Calculated properties

Calculations on the (F_O–Y_Hf) defect complex in tetragonal HfSiO4 (hafnium silicate) (I41/amd) (charge 0, Cs symmetry, atom: the defect's F, with 1 Si, 1 Y and 1 Hf as neighbours) with DFT (r2SCAN) yield a single-atom spring constant k_max along the stiffest direction with all other atoms clamped of 29.6 eV/Å², a middle eigenvalue of the on-site force-constant matrix with all other atoms held fixed of 6.14 eV/Å² and an on-site force constant along the softest direction (all other atoms fixed) of 3.14 eV/Å². With DFT (r2SCAN), we obtain for the (S_As–Vac_In) defect complex in CuAu-I ordered In0.5Ga0.5As (In and Ga in alternate (001) planes (the real alloy is mostly random), charge -2, Cs symmetry, atom: the defect's S, with 2 Ga and 1 In as neighbours) a single-atom spring constant k_max along the stiffest direction with all other atoms clamped of 7.73 eV/Å², a middle eigenvalue of the on-site force-constant matrix with all other atoms held fixed of 6.89 eV/Å² and an on-site force constant along the softest direction (all other atoms fixed) of 3.58 eV/Å².